formula & system & method & remark & result \\
\hline
second transition state in the aqueous cleavage of the Hf-O bond of Hf(OH)3-OHf(OH)3 (a cluster model of HfO2) by two HF & 3 further explicit waters, etchant at 1 mol/L, its parts already together, a path on which the metal first binds the new group; at this point: Hf-F forms and 2 H transfers & B3LYP-D4/C-PCM & - & Hf–O(leaving group) distance 2.181 Å; magnitude of the imaginary vibrational frequency 65 cm⁻¹; internuclear distance of the nascent Hf–F bond 3.276 Å; angle between the forming bond and the leaving-group bond 75 ° \\
balanced reaction Mo(CH2CHCH2)4(g) + 12 H2O(g) ⟶ Mo(s) + 22 H2(g) + 12 CO(g) & - & ωB97M-V with measured sublimation enthalpies & this method missed its lab check & ΔrH(298 K) 13.07 eV \\